compound & system & functional & remark & total electron ionization cross section at 50 eV [Å²] & total electron ionization cross section at 70 eV [Å²] & total electron ionization cross section at 100 eV [Å²] & total electron ionization cross section at 200 eV [Å²] & total electron ionization cross section at 500 eV [Å²] & total electron ionization cross section at 1000 eV [Å²] \\
\hline
gaseous Co(CO) & name: carbonylcobalt & binary-encounter-Bethe (BEB) theory on G0W0 levels//ωB97X-D3(BJ) & not checked against measurements; spin-contaminated & 7.16 & 7.84 & 8.08 & 7.26 & 4.86 & 3.13 \\
gaseous CuCp(SMe2) & name: (cyclopentadienyl)(dimethyl sulfide)copper & binary-encounter-Bethe (BEB) theory on G0W0 levels//ωB97X-D3(BJ) & not checked against measurements & 24.3 & 26.0 & 25.8 & 21.3 & 13.2 & 8.22 \\